First-principles data

Fe4Ir4Mn4AlGa3 (space group P-43m) by MACE-MPA-0 (machine-learned potential) -> mean atomic volume 13.5 Å3/atom